- C2 on Co/Si-terminated CoSi(100) with 13.7 preadsorbed Si atoms per nm², surface cell area 1.17 nm²: rev-vdW-DF2 (remark: the surface itself rearranges; the layer rearranges into a higher form than its reference, and a lower one may exist) shortest adsorbate-to-substrate C–Si bond distance 1.87 Å, d(C–C) in the adsorbate 1.40 Å
- pyrrole adsorbed on bare CoSi2(111), ending in a Si-Co-Si trilayer, undissociated, 0.91 molecules/nm²: rev-vdW-DF2 shortest C(adsorbate)-Si(surface) bond length 2.20 Å